compound  symmetry  system  method  calculated band gap [eV]
BaPdZn3  Pm-3m  at 2 GPa  OFR2  0.00
Pb2CdBeS4  P3m1  -  HSE06  1.26
Ca3PbSe4  P4/mmm  -  revTPSS  1.18
Hf2Ti2Al3  P6/mmm  +3% uniaxial strain along [1-100]  HSE06  0.00
WTeO6  R-3  -  HSEsol  3.30
Cd2SnGeP4  Aem2  -  HSEsol  0.80
WRu2Ni3Al4  P4mm  -  HSE12  0.00
Ga4Al4Te3SeS4  P3m1  -4.5% axial strain along [11-20] at fixed cross-section  GLLB-SC  0.91
Ga5Al3Se7S  P3m1  P = 0.5 GPa  HSE06+D3  1.77
BaSr4SnS6  C2/m  -  sX-LDA  2.26
Ca2LaInS4  P2/m  (001) biaxial strain, ε = -2.4%  HSE06  0.27
GaSF  P3m1  at 2 GPa  HSE06+D3  4.70
CsCl-type NpAs  Pm-3m  -  PBEsol  0.00
Tl6WO12  R-3  -  HSE06  1.45
FePt3  I4/mmm  (001) biaxial strain, ε = -1.5%  HSE06  0.00
Ag2ZnGa2S5  Cm  -  GW (G0W0@r2SCAN)  1.76
CoCrRhSe4  Cm  -  PBEsol+DMFT  0.00
Ga4P3N  Pm-3m  -  HSE06  0.00
C6H4F4Br2P2  P-1  P = 1.5 GPa  RS-DDH  4.54
RbScS2  P63/mmc  on the lattice of CsScS2  r²SCAN  2.16
Ti2Se  P63/mmc  -  PBEsol  0.00
IrSi2  Fm-3m  -  HSE06  0.00
Ca2ZrPbO6  P21/c  at the lattice parameters of Sr2ZrPbO6  PBEsol  2.05
Nb4V2Mo3  P-3m1  -  r2SCAN+rVV10  0.00
MgBeZn2Se4  Ama2  -  HSE06  3.01
Ni3Au2AgGa2  Amm2  -  r²SCAN  0.00
Ba5Mg  P4/mmm  -  PBEsol  0.00
Cd2MgSSe2  P-3m1  -  HSE12s  1.34
Cs4CdSc2Cl12  R-3m  +2.25% shear strain between [11-20] and [1-100]  PBEsol  3.63
Cd3S2Te  Cm  (001) biaxial strain, ε = +1.5%  evGW@r2SCAN  1.60
Sc2HfNiCu2Al3  Amm2  (001) biaxial strain, ε = +3.6%  r²SCAN  0.00
CdZnGe2As4  I-4  -  HSE06  0.72